the ordered Ta0.5Nb0.5N(100) surface (space group Imm2) (7.3 Å thick layer) was studied in DFT-PBEsol, where its mean nearest-neighbour distance equals 2.129 Å, its separation of the film's two opposite outermost atomic planes equals 5.711 Å and its minimum nearest-neighbour distance equals 2.039 Å.
Within DFT-PBEsol, the D019 Mg0.75Cd0.25(10-11) surface (7.4 Å thick layer) is found to have a mean nearest-neighbour distance of 2.978 Å, a separation of the film's two opposite outermost atomic planes of 6.788 Å and a minimum nearest-neighbour distance of 2.938 Å.
the ordered Mg0.5Zn0.5(100) surface (space group Pmmn) (6.2 Å thick layer) was studied in DFT-PBE, where its mean nearest-neighbour distance equals 2.737 Å, its separation of the film's two opposite outermost atomic planes equals 4.728 Å and its minimum nearest-neighbour distance equals 2.692 Å.
Within DFT (LDA), the omega-Ti(10-10) surface (5.1 Å thick layer) is found to have a mean nearest-neighbour distance of 2.730 Å, a separation of the film's two opposite outermost atomic planes of 3.184 Å and a minimum nearest-neighbour distance of 2.730 Å.
A (100) surface slab of WTaGe2Si2 (approximately 8 Å thick, indexed in the ordered unit cell, with Zr on the outermost Ge sites) was studied in DFT-PBE, where its mean nearest-neighbour distance equals 2.674 Å, its thickness between the outermost atoms equals 7.316 Å and its shortest interatomic distance between a substituted site and the remainder of the film equals 2.758 Å.
the ordered Hf0.2Zr0.8N(001) surface (space group I4/m) (6.8 Å thick layer) was studied in DFT-PBEsol, where its mean nearest-neighbour distance equals 2.200 Å, its separation of the film's two opposite outermost atomic planes equals 4.713 Å and its minimum nearest-neighbour distance equals 2.128 Å.
Within DFT-PBEsol, the (100) surface of Ag2AlGaAs2I2 (space group C2) (6.1 Å film) is found to have a mean nearest-neighbour distance of 2.523 Å, a separation of the film's two opposite outermost atomic planes of 5.891 Å and a minimum nearest-neighbour distance of 2.371 Å.
the ordered Cd0.5Zn0.5O(11-20) surface (space group P3m1) (5.1 Å thick layer) was studied in DFT-r2SCAN, where its mean nearest-neighbour distance equals 1.963 Å, its separation of the film's two opposite outermost atomic planes equals 3.618 Å and its minimum nearest-neighbour distance equals 1.865 Å.
Within DFT-PBE, a nanosheet of ordered Ta0.5Nb0.5WS4 is found to have a mean nearest-neighbour distance of 2.434 Å, a thickness between the outermost atoms of 3.139 Å, a lattice parameter a of 6.550 Å, a unit-cell edge length b of 11.36 Å, an average bond length from Nb to its 6 closest atoms of 2.470 Å and an average bond length from Ta to its 6 closest atoms of 2.463 Å.
the wurtzite InN(10-10) surface (9.2 Å thick layer) was studied in DFT-PBEsol, where its mean nearest-neighbour distance equals 2.094 Å, its separation of the film's two opposite outermost atomic planes equals 7.188 Å and its minimum nearest-neighbour distance equals 2.041 Å.
the AlBN2(11-20) surface (space group P3m1) (4.3 Å thick layer) was studied in DFT-r2SCAN, where its mean nearest-neighbour distance equals 1.571 Å, its separation of the film's two opposite outermost atomic planes equals 3.048 Å and its minimum nearest-neighbour distance equals 1.425 Å.
The (110) surface of Cu (space group Fm-3m) (8.9 Å film) was studied in DFT-PBEsol, where its mean nearest-neighbour distance equals 2.471 Å, its separation of the film's two opposite outermost atomic planes equals 7.424 Å and its minimum nearest-neighbour distance equals 2.457 Å.
The (110) surface of TiNbRu2 (space group Fm-3m) (8.7 Å film) was studied in DFT-r2SCAN, where its mean nearest-neighbour distance equals 2.609 Å, its separation of the film's two opposite outermost atomic planes equals 6.776 Å and its minimum nearest-neighbour distance equals 2.504 Å.
Within DFT-PBEsol, the InSc2N3(100) surface (space group C2/m) (4.8 Å thick layer) is found to have a mean nearest-neighbour distance of 2.183 Å, a separation of the film's two opposite outermost atomic planes of 3.285 Å and a minimum nearest-neighbour distance of 2.088 Å.
Within DFT-PBEsol, the ordered ZnS0.5Te0.5(11-20) surface (space group R3m) (8.1 Å thick layer) is found to have a mean nearest-neighbour distance of 2.358 Å, a separation of the film's two opposite outermost atomic planes of 7.007 Å and a minimum nearest-neighbour distance of 2.260 Å.
Within DFT-PBE, the ReSTe(001) surface (space group F-43m) (10.2 Å thick layer) is found to have a mean nearest-neighbour distance of 2.475 Å, a separation of the film's two opposite outermost atomic planes of 8.263 Å and a minimum nearest-neighbour distance of 2.288 Å.